First-principles data

Within r2SCAN+rVV10, a C atom (in C3H9O4Si; bonded to 3 H and O) of the adsorbed product of the step O-SiHMe(OEt)* + O3 → O-SiH(OEt)(OOOMe)* (earlier: SiHMe(OEt)2 binds at O-H and loses OEt as EtOH) on α-cristobalite SiO2(101) with 4.9 single silanols per nm² (coverage 0.61 per nm²) (remark: the product may have lower forms) is found to have a C-H bond distance of 1.09 Å, a C-O bond distance of 1.43 Å and a height h above the top non-H atom of the adsorbate-free slab of 1.7 Å.